Computed values

Crystal, Symmetry, Case, Theory, Remark, Result
CHOH on acac-precovered Mo(321) (1.8 acac/nm²), -, "1.67 nm² cell, acac: acetylacetonate", rev-vdW-DF2, this method missed its lab check on clean surfaces; the layer has a lower arrangement that the search missed, "formation energy taking CH4(g), H2O(g) and H2(g) as reference states 1.00 eV"
InGaZnO4 (amorphous), -, "17 O atoms (those within 4 Å of the defect) at an O vacancy with one H 2.6 Å away (charge -1; as H on metal; the missing O was bonded to 1 In, 1 Ga and 1 Zn; the metals nearest to the vacant site are In at 1.5 Å, Ga at 1.6 Å, Ga at 2.6 Å, Ga at 3.5 Å and Ga at 3.6 Å)", r²SCAN, "not checked against measurements; a learned potential made the glass; the structure isn't a minimum in HSE06; metals trap two of the electrons, and in HSE06 such forms are almost never as stable as charge +1; without the cell's charged background, about 0.2 eV higher per unit of positive charge", initial-state ⟨E_B(defect) − E_B(no defect)⟩ for the O 1s level of the same atoms -0.21 eV
In-Ga-O in the amorphous phase (In:Ga at. ratio 1:1), -, O atom (of those within 4 Å) whose 1s level changes most at an O vacancy holding one H (charge -1; with two electrons trapped on metals), r²SCAN ΔSCF, not checked against measurements; a learned potential made the glass; some sites may ionize in a larger cell; some sites aren't minima in HSE06; some sites include a lasting rearrangement of the glass; most sites are probably less stable than at charge +1, 1-standard-deviation spread of the O 1s XPS chemical shift over 33 sites 0.59 eV
bilayer of a-Al2O3 on top of a-SiO2, -, O atom (bonded to 4 Al at 1.82 to 2.04 Å; 4.3 Å from the defect's centre; 5.4 Å into the amorphous Al2O3 from the interface) at an O vacancy (charge +2; 3.7 Å into the amorphous Al2O3 from the interface) in a stack, PBEsol ΔSCF on HSE06 geometries, atoms' shifts narrowly missed their lab check; one small model of the interface; includes a wider rearrangement of the stack, O 1s CLS vs. the same atom with the defect absent 1.33 eV; contribution of initial-state effects to the oxygen 1s XPS shift compared with the same atom without the defect 1.47 eV; contribution of final-state screening to the oxygen 1s XPS shift compared with the same atom without the defect -0.14 eV
HfSiO4, I41/amd, "vanadium (V, which isn't a vacancy) on Hf's site, net spin 0 μB at charge +1 and 1 μB at charge 0", r²SCAN, such values missed their lab check, "reorganisation energy λ for q = +1, starting at the q = 0 equilibrium geometry 0.72 eV; Huang–Rhys factor in charge state +1, starting from the geometry of charge state 0 15; effective phonon energy ħΩ in charge state +1, along the +1/0 configuration coordinate 37 meV; reorganisation energy λ for q = 0, starting at the q = +1 equilibrium geometry 0.78 eV; Huang–Rhys factor in charge state 0, starting from the geometry of charge state +1 15; effective phonon energy ħΩ in charge state 0, along the +1/0 configuration coordinate 40 meV"
amorphous 2:3:1 indium-gallium-zinc oxide, -, "O atom (bonded to 2 Ga and 1 Zn; 3.03 Å from the defect) at an O vacancy with one H 6.0 Å away (charge -1; as H on metal; the missing O was bonded to 1 In and 2 Ga; the metals nearest to the vacant site are In at 2.0 Å, Zn at 2.3 Å, Ga at 2.5 Å, Ga at 3.0 Å and In at 3.1 Å)", HSE06 on r²SCAN geometries, "such values missed their lab check; a learned potential made the glass; it may ionize in a larger cell; metals trap two of the electrons, and in HSE06 such forms are almost never as stable as charge +1", ¹⁷O NMR quadrupolar coupling parameter C_Q 4.89 MHz
the reaction BH3* → BH2* + H* on Rh(111) precovered with 2.5 Me-amd per nm², -, "1.57 nm² cell, Me-amd: N,N'-dimethylacetamidinate", harmonic transition-state theory on r²SCAN+rVV10//rev-vdW-DF2, the same calculation in rev-vdW-DF2 missed its lab check on clean surfaces' barriers; any barrier to entering the layer is left out; the slab's lower magnetic state isn't used, "log10 of the reactive uptake coefficient at 300 °C, excluding site blocking by the layer 0.0"
Cu (copper), "Fm-3m, No. 225", "(111) cleavage through a layer of substitutional Bi on Cu sites, 18.09 Bi per nm² or 1 per primitive cell of the plane, neutral cell, cut between atomic planes 2.06 Å apart", r²SCAN, the guests by themselves already part the crystal, unrelaxed E_sep (opening δ = 0.25 Å) 0.060 J/m^2; unrelaxed E_sep (opening δ = 0.45 Å) 0.156 J/m^2; unrelaxed E_sep (opening δ = 0.58 Å) 0.225 J/m^2; unrelaxed E_sep (opening δ = 0.65 Å) 0.260 J/m^2; unrelaxed E_sep (opening δ = 0.9 Å) 0.385 J/m^2; unrelaxed E_sep (opening δ = 1.4 Å) 0.594 J/m^2
near-interface In_Al in an a-Al2O3/a-InGa3Zn2O8 stack, -, "0.0 Å into the amorphous InGa3Zn2O8 from interface 2, at a site bonded to 4 O", HSE06, one site in one model; involves a charge at which the stack's own anions bond to each other; not converged with the cell's size; this method missed its lab check, "effective electron correlation energy, U_eff, of the defect in charge state +1 -0.09 eV"
aqueous-phase reaction of HF with SiF3-SiH2SiH3 (Si cluster model) that breaks the Si-Si bond, -, "3 further explicit waters, etchant at 1 mol/L, associative path", LC-ωPBE-D3(BJ)/SMD//B3LYP-D4, this method missed its lab check, "Gibbs free energy of association of the separated reactants into the reactant complex at 25 °C 22.3 kJ/mol; Gibbs free energy of the first transition state (Si-F bond formation and 2 H transfers) relative to the separated reactants at 25 °C 25.3 kJ/mol; ΔG(INT) vs. separated reactants (adduct, 25 °C) 3.1 kJ/mol; Gibbs free energy of TS2 (Si–Si cleavage and H transfer) relative to the separated reactants at 25 °C 111.9 kJ/mol; relative Gibbs energy of the post-reaction complex (25 °C, separated reactants as zero) -90.4 kJ/mol"
O interstitial near the amorphous Al2O3/amorphous In3GaZn2O8 interface, -, "7.3 Å into the amorphous In3GaZn2O8 from interface 2, bonded to 1 In + 1 O + 1 Zn at charge +2, bonded to 2 In + 2 Zn at charge -2", HISS, one site in one model; shallow levels aren't counted, equilibrium charge state for E_F = E_VBM of a-In3GaZn2O8 2 e; stable charge q with the Fermi energy at the amorphous In3GaZn2O8 conduction-band edge -2 e
Si(CH3)4 + CH3OH → Si(CH3)3(OCH3) + CH4 (gas-phase protonolysis), -, -, ωB97M-V//ωB97X-D3(BJ), -, enthalpy of reaction at 298 K -109.0 kJ/mol; Gibbs free energy of reaction at 100 °C and 1 bar -107.8 kJ/mol; Gibbs free energy of reaction at 200 °C and 1 bar -106.8 kJ/mol; Gibbs free energy of reaction at 300 °C and 1 bar -105.7 kJ/mol; Gibbs free energy of reaction at 400 °C and 1 bar -104.4 kJ/mol